Simulation summary

TiO2 in the anatase structure with Ti-site substitution of 4 Zr per 8 f.u. (SG P21, 1 SQS cell, unstressed) was studied in DD-PBE0 on r2SCAN+rVV10 geometries (remark: not checked against measurements), where its calculated energy band gap equals 4.0 eV.
polar orthorhombic Hf0.5Zr0.5O2 (space group Pca2_1) with 6.25% of the cations replaced by Lu and 6.25% by Ta (0 GPa, one Hf14Zr14Lu2Ta2O64 quasirandom supercell, spatially uniform +P to −P switching, cross-plane oxygen motion through Pbcm) was studied in HSE06 on r2SCAN+rVV10 geometries, where its calculated energy band gap (at the transition state) equals 5.2 eV.
tetragonal (P42/nmc) Hf0.5Zr0.5O2 with Lu on 6.25% of the cation sites and compensating vacancies on 1.56% of the O sites (clamped to the polar phase's (001) plane at -2% biaxial strain, in its own lowest orientation, one quasi-random Hf15Zr15Lu2O63 cell) was studied in r2SCAN meta-GGA (remark: not checked against measurements), where its calculated energy band gap (counting any defect levels) equals 4.5 eV.
polar orthorhombic (Pca21) HfO2 with Ce on 6.25% of the cation sites ((111) layer under equibiaxial strain of -1%, one Hf30Ce2O64 special quasi-random cell, domain-wall-free switching with interchange of spacer and polar sublayers) was studied in HSE06 on r2SCAN+rVV10 geometries (remark: another path to the same state is lower), where its calculated energy band gap (at the transition state) equals 4.2 eV.